First-principles data

With B2GP-PLYP-D3(BJ)//ωB97X-D3(BJ), we obtain for the gas-phase ion-pair formation e⁻ + Ga(OEt)3 → Ga(OEt)2⁻ + OEt⁺ (rearranged) + e⁻ (remark: not checked against measurements) a thermochemical threshold at 0 K of 7.91 eV.
Calculations on the Cl⁻ + CHI$_2$⁺ ion-pair channel of gas-phase CHClI$_2$ under electron impact with ωB97M-V//ωB97X-D3(BJ) (remark: not checked against measurements) yield a thermochemical threshold at 0 K of 7.38 eV.
With PBE0-D3(BJ)//ωB97X-D3(BJ), we obtain for the gas-phase ion-pair formation e⁻ + TeHI → TeH⁺ + I⁻ + e⁻ (remark: not checked against measurements) a thermochemical threshold at 0 K of 7.74 eV.
With PBE0-D3(BJ)//ωB97X-D3(BJ), we obtain for the gas-phase dissociative ionization e⁻ + PCl2(NHMe) → PCl2⁺ + NHMe + 2 e⁻ (remark: not checked against measurements) a thermochemical threshold at 0 K of 11.88 eV.
With B2GP-PLYP-D3(BJ)//ωB97X-D3(BJ), we obtain for the gas-phase dissociative electron attachment e⁻ + TeMe(NCO) → TeMe + NCO⁻ (remark: not checked against measurements) a thermochemical threshold at 0 K of -0.94 eV.
With r2SCAN-D4//ωB97X-D3(BJ), we obtain for the dissociation of an isolated POCl$_3$ molecule into PCl$_3$ and O⁻ upon capture of a free electron (remark: not checked against measurements) a thermochemical threshold at 0 K of 3.85 eV.
Calculations on the gas-phase dissociative electron attachment e⁻ + VO(OMe)2 → V(OMe)2 + O⁻ with ωB97M-V//ωB97X-D3(BJ) (remark: not checked against measurements; unsure, as CCSD(T) disagrees) yield a thermochemical threshold at 0 K of 4.26 eV.
Calculations on the gas-phase DEA pathway of Mg(NCO)$_2$ with Mg(NCO)⁻ as the ionic fragment and NCO as the neutral fragment with r2SCAN-D4//ωB97X-D3(BJ) (remark: not checked against measurements) yield a thermochemical threshold at 0 K of 3.12 eV.
With r2SCAN-D4//ωB97X-D3(BJ), we obtain for the gas-phase dissociative ionization e⁻ + SiH3I → SiH3 + I⁺ + 2 e⁻ (remark: not checked against measurements) a thermochemical threshold at 0 K of 13.42 eV.
Calculations on the gas-phase dissociative electron attachment e⁻ + ZnPh2 → ZnPh⁻ + Ph with r2SCAN-D4//ωB97X-D3(BJ) (remark: not checked against measurements) yield a thermochemical threshold at 0 K of 2.24 eV.
With B2GP-PLYP-D3(BJ)//ωB97X-D3(BJ), we obtain for the gas-phase ion-pair formation e⁻ + SbH2(OEt) → SbH(OEt)⁺ + H⁻ + e⁻ (remark: not checked against measurements) a thermochemical threshold at 0 K of 9.67 eV.
Calculations on the gas-phase EI fragmentation CFCl$_2$Br + e⁻ → [CFClBr]⁺ + Cl + 2e⁻ with CCSD(T)//ωB97X-D3(BJ) yield a thermochemical threshold at 0 K of 11.28 eV.
With ωB97M-V//ωB97X-D3(BJ), we obtain for the I⁻ + BF⁺ ion-pair channel of gas-phase BFI under electron impact (remark: not checked against measurements) a thermochemical threshold at 0 K of 9.24 eV.
With CCSD(T)//ωB97X-D3(BJ), we obtain for the gas-phase dissociative ionization e⁻ + BMe2(OSiH3) → BMe(OSiH3) + CH3⁺ + 2 e⁻ (remark: not checked against measurements) a thermochemical threshold at 0 K of 14.14 eV.
Calculations on the gas-phase dissociative ionization e⁻ + RhCp(CO)(CNMe) → RhCp(CNMe)⁺ + CO + 2 e⁻ (CNMe: methyl isocyanide) with r2SCAN-D4//ωB97X-D3(BJ) (remark: not checked against measurements) yield a thermochemical threshold at 0 K of 8.59 eV.
With B2GP-PLYP-D3(BJ)//ωB97X-D3(BJ), we obtain for the gas-phase ion-pair formation e⁻ + LaH(vinyl)2 → La(vinyl)2⁺ + H⁻ + e⁻ (remark: not checked against measurements) a thermochemical threshold at 0 K of 7.15 eV.
With CCSD(T)//ωB97X-D3(BJ), we obtain for the gas-phase EI fragmentation CoF$_3$ + e⁻ → [CoF$_2$]⁺ + F + 2e⁻ (remark: not checked against measurements) a thermochemical threshold at 0 K of 14.28 eV.
Calculations on dissociative attachment of a free electron to an isolated WO molecule producing W and O⁻ with CCSD(T)//ωB97X-D3(BJ) (remark: not checked against measurements; some of this molecule's thresholds have a large triples correction; includes a large, rough spin-orbit shift; a ground state's spin is unsure) yield a thermochemical threshold at 0 K of 6.01 eV.
With PBE0-D3(BJ)//ωB97X-D3(BJ), we obtain for the gas-phase dissociative ionization e⁻ + EtSH → CH2SH + CH3⁺ + 2 e⁻ (parent molecule: ethanethiol) (remark: not checked against measurements) a thermochemical threshold at 0 K of 13.44 eV.
Calculations on the gas-phase dissociative electron attachment e⁻ + Al(dmae) → Al⁻ + dmae (dmae: 2-dimethylaminoethoxo) with PBE0-D3(BJ)//ωB97X-D3(BJ) (remark: not checked against measurements) yield a thermochemical threshold at 0 K of 4.51 eV.
With CCSD(T)//ωB97X-D3(BJ), we obtain for the H-loss channel forming CH$_3$CF$_2$⁻ in DEA to gaseous CH$_3$CHF$_2$ (parent molecule: 1,1-difluoroethane) (remark: not checked against measurements) a thermochemical threshold at 0 K of 3.57 eV.
Calculations on the gas-phase ion-pair formation e⁻ + HfMeF3 → HfF3⁺ + CH3⁻ + e⁻ with CCSD(T)//ωB97X-D3(BJ) (remark: not checked against measurements) yield a thermochemical threshold at 0 K of 11.39 eV.
Calculations on the MoHF + F⁺ + 2e⁻ channel in the electron ionization of gas-phase MoHF$_2$ with CCSD(T)//ωB97X-D3(BJ) (remark: not checked against measurements) yield a thermochemical threshold at 0 K of 22.69 eV.
With ωB97M-V//ωB97X-D3(BJ), we obtain for the polar dissociation of an isolated BH$_2$(NH$_2$) molecule to BH$_2$⁺ and NH$_2$⁻ by electron impact (remark: not checked against measurements) a thermochemical threshold at 0 K of 13.60 eV.